{"formula": "Ge-doped AlSb (F-43m, 6.25% of Sb sites substituted, 1.1×10²¹ cm⁻³)", "case": "periodic doping, neutral charge state, lattice vectors held at pristine r2SCAN+rVV10 values, SOC off", "xc": "LAK on r²SCAN geometries", "remark": "not checked against measurements", "Fermi level below the valence band edge (undoped host with as many holes in rigid bands) [eV]": 0.281, "density of states at the Fermi level (undoped host with as many holes in rigid bands) [per eV per cm³]": 6.1e+21}
{"formula": "Ge-doped BP (F-43m, 6.7×10²⁰ cm⁻³, 1.56% of P sites substituted)", "case": "neutral dopants arranged periodically, fixed undoped r2SCAN cell, without spin-orbit interaction", "xc": "LAK on r²SCAN geometries", "remark": "not checked against measurements", "Fermi level below the valence band edge (undoped host with as many holes in jellium) [eV]": 0.231}
{"formula": "2H-MoTe2 (P63/mmc) substitutionally doped with antimony to 5.4×10²⁰ cm⁻³ (2.08% of the tellurium sites)", "case": "bulk layered material, ordered neutral dopants, lattice constants fixed at pristine r2SCAN+rVV10 values, SOC neglected", "xc": "TASK on r²SCAN+rVV10 geometries", "remark": "not checked against measurements; the sampled k-points may miss some valleys", "Fermi level below the valence band edge (undoped host with as many holes in jellium) [eV]": 0.131}
{"formula": "Si3Ge:Al (P-4m2, [Al] = 1.9×10²⁰ cm⁻³, 0.521% of Si sites)", "case": "chemically ordered alloy, supercell of neutral dopants, mm2 dopant site with 2 Si and 2 Ge nearest neighbors, lattice constants from undoped r2SCAN, SOC not included", "xc": "r²SCAN", "remark": "not checked against measurements; another form is close in energy, and other methods may prefer it", "Fermi level below the valence band edge [eV]": 0.113, "Fermi level below the conduction band edge [eV]": 0.636}